- amorphous phase of In-Ga-Zn-O with 5:1:6 cation stoichiometry, O atom (bonded to 1 In, 1 Ga and 2 Zn; 2.54 Å from the defect) at an O vacancy (charge +2; the missing O was bonded to 2 In and 2 Zn; nearest metals In at 2.2 Å, Zn at 2.5 Å, Zn at 2.5 Å, Zn at 2.9 Å and Zn at 3.2 Å): r²SCAN (remark: such values missed their lab check; a learned potential made the glass; includes a lasting rearrangement of the glass) NQCC C_Q for ¹⁷O -2.94 MHz, asymmetry ηQ of the quadrupole coupling tensor 0.81
- AlMe2(OiPr) adsorbed on Ge(100)-(2×1), with one OH and one H on each dimer, and every OH on the same side of the row, coverage 0.78 per nm², intact: RPBE-D3//r2SCAN+rVV10 (remark: not checked against measurements; counts from the monomer, though the vapour can be largely dimers) energy of adsorption, negative when adsorption is favorable -1.58 eV
- Ge–Ge scission by F⁻ in aqueous media (germanium modeled as the Ge(GeH3)(OH)2–GeH3 cluster), 4 further explicit waters, etchant at 1 mol/L, associative path: B3LYP-D4/C-PCM (remark: this method missed its lab check; ωB97M-V's barriers for Ge and SiGe are far above those from measured etch rates) free energy rise between the two structures that determine the ωB97M-V barrier (25 °C) 114.7 kJ mol⁻¹
- Ru(0001), with a full layer of H in fcc hollows, N atom (in a molecule with no bond to the surface; bonded to H, C and N) of intact adsorbed benzotriazole, coverage 0.99 per nm²: r2SCAN ΔSCF on r2SCAN+rVV10 geometries (remark: not checked against measurements; a charge-transfer final state, so the main line may lie higher) core-level N 1s binding-energy shift (relative to N bonded to H, C and N in gaseous benzotriazole, after adding the adsorbate-free surface's work function) -1.24 eV, final-state (screening) part of the N 1s shift (relative to N bonded to H, C and N in gaseous benzotriazole, after adding the adsorbate-free surface's work function) -1.64 eV
- C in Fd-3m, N on C's site next to O on C's site, charge 0, spin 1/2, about Cs symmetry, nucleus: C with 4 C at 1.54 to 1.55 Å, 2.51 Å from the atom with the most spin, mean of 2 alike: HSE06 isotropic HFCC for ¹³C 15.0 MHz, axial component b of the carbon-13 hyperfine tensor (A∥ = a + 2b) 1.45 MHz, integrated spin magnetization in the atom's Voronoi volume 0.011 electrons, s-orbital spin population in the atom's PAW sphere 0.002 electrons, site-projected net spin of p character (PAW sphere) 0.006 electrons
- N6 Ta5 in P6_3/mcm, #193, Co_{N}: r²SCAN partial charge on cobalt from Bader analysis -0.17 e, Co site moment, m(Co) 0.59 μB, relaxation volume 2.4 Å^3, d_min(Co-N) 2.26 Å, d_min(Co-Ta) 2.38 Å
- hexagonal lanthanum sesquioxide, N_{O}, net spin 1 μB at charge +2 and 0 μB at charge +1: DD-r2SCAN (remark: one charge is never the lowest (negative U); such values missed their lab check) E_rel (q = +2, from the q = +1 geometry) 1.32 eV, Huang–Rhys S of the final charge state +2 after a vertical transition at the geometry of charge state +1 42, 1D effective phonon energy ħΩ, charge +2, +2/+1 CCD 27 meV, E_rel (q = +1, from the q = +2 geometry) 1.28 eV, Huang–Rhys S of the final charge state +1 after a vertical transition at the geometry of charge state +2 44, 1D effective phonon energy ħΩ, charge +1, +2/+1 CCD 25 meV
- gallium monoarsenide in F-43m, #216, Zn_Ga at the Ga core of the perfect 60° dislocation, Burgers vector 1/2⟨110⟩, line along ⟨110⟩, glide plane (111), core structure: glide set, with a 5/7 ring and a single period, one defect per 16.0 Å of line: HSE06 on r2SCAN geometries (remark: not checked against measurements) most stable charge state at the dislocation core with the Fermi level at mid-gap -1 e, stable q (bulk site, EF − EV = Eg/2) -1 e
- an O vacancy holding one H in amorphous SnO2: r²SCAN (remark: a learned potential made the glass; not checked against measurements; in r2SCAN it would probably ionise first at some sites) standard deviation over sites of the lowest single-hop barrier, charge +1, from H on metal to a hydroxyl 0.45 eV, site-to-site standard deviation of the lowest H hopping barrier, metal-to-metal hops, q = +1 0.80 eV
- CH3CH(CH3)OH(ad) → CH3C(CH3)OH(ad) + H(ad) on EtCp/Rh(111) (EtCp precoverage 1.9 × 10¹⁴ cm⁻²), 1.57 nm² cell: rev-vdW-DF2 carbon-hydrogen distance in the activated complex (bond being broken) 1.57 Å, magnitude of the imaginary vibrational wavenumber at the saddle point, slab kept rigid 888 cm-1, net QTAIM charge on the adsorbate in the transition state -0.05 e, ΔZPE‡ (forward) -0.19 eV
- (0001)-oriented β-Si3N4 with surface concentrations of 6.0 × 10¹⁴ NH2/cm² and 6.0 × 10¹⁴ NH/cm², C atom (in a molecule with no bond to the surface; bonded to 3 H and C; one of 12 alike) of intact adsorbed Hf(OtBu)4, coverage 0.67 per nm²: PBEsol ΔSCF on r2SCAN+rVV10 geometries (remark: its lab check passed, but had no case like this) C 1s core ionization energy (relative to the vacuum level of the surface with no adsorbate, calibrated using one experimental peak) 289.31 eV
- polar orthorhombic (Pca21) HfO2 with Sc on 6.25% of the cation sites and compensating vacancies on 1.56% of the O sites, (111) film at -3% biaxial strain, one quasi-random Hf30Sc2O63 cell, uniform polarization reversal with oxygen crossing the cation planes, through Pbcm: r2SCAN+rVV10 (remark: not checked against measurements) polarization reversal barrier 135.5 meV per formula unit, energy of the polarization-reversed state with respect to the starting state, for a fixed dopant arrangement 9.8 meV per formula unit, c-axis spontaneous polarization, half the polarization change on switching 66.9 μC cm⁻², out-of-plane Ps 40.3 μC cm⁻²